DFT-HSE06 predicts that an interstitial C atom close to the interface between SiO2 and 4H-SiC(11-20) (0.7 Å into the amorphous SiO2 from interface 2, bonded to 1 C + 1 O at charge +2, bonded to 1 O + 2 Si at charge -2) (remark: one site in one model; a metastable level; includes a wider rearrangement of the stack; this method missed its lab check; includes rebonding) has a vertical level above valence band of 4H-SiC (charge +2 to +1) of 2.96 eV, a relaxation energy after the vertical transition (charge +2 to +1) of 1.24 eV and a mass-weighted displacement ΔQ between the charge states (+2/+1) of 5.4 amu^½ Å.